{"compound": "β-Si3N4(0001) with 6.0 NH2/nm² and 6.0 NH/nm²", "system": "band of the N-H stretch of weakly hydrogen-bonded NH bonded to two Si (one mode per cell) at the reacting site after the step N-H* + Ru(EtCp)(dmpd) → N-Ru(EtCp)* + Hdmpd (dmpd = 2,4-dimethylpentadienyl), computational cell 1.5 nm² in area", "method": "PBEsol", "remark": "the product may have lower forms", "mean internuclear distance r of the bonds taking part in the stretch [Å]": 1.037}
{"compound": "α-cristobalite SiO2(101) surface with 4.9 single silanol groups per nm²", "system": "band of the O-H stretch of hydrogen-bonded OH bonded to Hf (one mode per cell) at the reacting site before the step O-Hf(C5H5)(NMe2)(OH)* + H2O → O-Hf(C5H5)(OH)2* + HNMe2 (earlier: HfCp(NMe2)3 binds at O-H and loses NMe2 as HNMe2, then H2O replaces the grafted group's NMe2 with OH, releasing HNMe2), computational cell 1.6 nm² in area", "method": "rev-vdW-DF2", "mean internuclear distance r of the bonds taking part in the stretch [Å]": 0.980}
{"compound": "hydroxylated monoclinic HfO2(-111), with 2.3 terminal OH and 2.3 bridging OH per nm²", "system": "band of the C-H stretch of CH3 bonded to C (the lower in wavenumber of 2 such; one mode per cell) at the reacting site after the step O-H* + AlEt3 → O-AlEt2* + C2H6, 1.3 nm² cell", "method": "rev-vdW-DF2", "remark": "the product may have lower forms", "mean internuclear distance r of the bonds taking part in the stretch [Å]": 1.111}
{"compound": "otherwise clean Si(001)-(2×1) surface", "system": "band of the antisymmetric Si-H stretch of SiH2 bonded to two Ge (one mode per cell) at the reacting site before the step SiH2* → SiH* + H* (bridging neighbouring atoms of two dimers in one row (Ge and Ge)), computational cell 2.4 nm² in area", "method": "r2SCAN+rVV10", "mean internuclear distance r of the bonds taking part in the stretch [Å]": 1.490, "axial component of the bond's Cartesian interatomic force constant [eV/Å²]": 16.4}
{"compound": "hydroxylated alpha-Al2O3 (0001) carrying 15.3 × 10¹⁴ bridging OH/cm²", "system": "band of the O-C stretch of CH3 bonded to O (2 modes per cell) at the reacting site after the step O-H* + SiPh(OMe)3 → O-SiPh(OMe)2* + MeOH, computational cell 1.4 nm² in area", "method": "rev-vdW-DF2", "remark": "the product may have lower forms", "mean internuclear distance r of the bonds taking part in the stretch [Å]": 1.430}
{"compound": "hydroxylated hexagonal La2O3(0001), with 10.0 OH per nm²", "system": "band of the O-H stretch of OH bonded to three La (2 modes per cell) at the reacting site before the step O-H* + SiMe3(NMe2) → O-SiMe3* + HNMe2, 1.2 nm² cell", "method": "rev-vdW-DF2", "remark": "one of several forms of this termination", "mean internuclear distance r of the bonds taking part in the stretch [Å]": 0.972}
{"compound": "amorphous InGaZnO4 surface model (OH coverage = 6.9 nm⁻²)", "system": "band of the O-H stretch of OH bonded to Ga (one mode per cell) at the reacting site before the step O-H* + AlMe3 → O-AlMe2* + CH4, computational cell 1.2 nm² in area", "method": "PBEsol", "remark": "one small patch, and a learned potential made the glass", "mean internuclear distance r of the bonds taking part in the stretch [Å]": 0.971}
{"compound": "clean Mo(110) surface", "system": "band of the antisymmetric Mo-C stretch of C bonded to three Mo, O and W (the 3rd highest in wavenumber of 3 such; one mode per cell) at the reacting site after the step W(CO)6 → W(CO)5* + CO*, computational cell 1.1 nm² in area", "method": "r2SCAN+rVV10", "remark": "the product may have lower forms", "mean internuclear distance r of the bonds taking part in the stretch [Å]": 2.214, "axial component of the bond's Cartesian interatomic force constant [eV/Å²]": 4.2, "assigned motion's contribution to the vibrational band [%]": 20}
{"compound": "clean Ru(0001) surface", "system": "band of the antisymmetric N-C stretch of CH3 bonded to N (mixed with the rock of CH3 bonded to N; one mode per cell) at the reacting site before the step NMe2* → NMe* + CH3* (earlier: NMe2 is adsorbed alone), computational cell 1.0 nm² in area", "method": "PBEsol", "mean internuclear distance r of the bonds taking part in the stretch [Å]": 1.458}